Calculated properties

| formula | symmetry | functional | remark | energy of mixing from LaC8 and LaB8 in the P6/mmm structure [meV/atom] |
|---|---|---|---|---|
| LaB2C6 | P6/mmm, hexagonal | optPBE-vdW | doubtful: the cell and its end members may not have kept one structure | -307.3 |
| LaB7C | P-6m2, hexagonal | MACE-MPA-0 (machine-learned potential) | doubtful: the cell and its end members may not have kept one structure | -74.98 |